Calculated properties

a free-standing (100) film of 6 cation layers cut from polar orthorhombic (Pca21) HfO2 (polar axis c, 1×2 cell, bare, doped with 1 Ta for Hf and 1 N for O per 51 Å² cell, dopants in the middle layers) was studied in PBEsol on r²SCAN+rVV10 geometries (remark: not checked against measurements; the doped film is only metastable), where its dissolution energy of monoclinic TaON in the host, releasing monoclinic HfO₂ equals 0.580 eV per Ta and its doping-induced change in vacuum-level offset (absolute value) equals 0.05 eV.

Within one-shot HSE06 on r²SCAN+rVV10 orbitals and geometries, a freestanding (101)-oriented tetragonal ZrO₂ (P42/nmc) thin film with a thickness of 6 cation layers (1 Ta replacing Zr plus 1 N replacing O per 45 Å² cell, dopants one cation layer below the surface, no adsorbates, indices w.r.t. the 3.6 × 3.6 × 5.2 Å cell) (remark: not checked against measurements) is found to have a dissolution energy of monoclinic TaON in the host, releasing monoclinic ZrO₂ of 0.360 eV per Ta.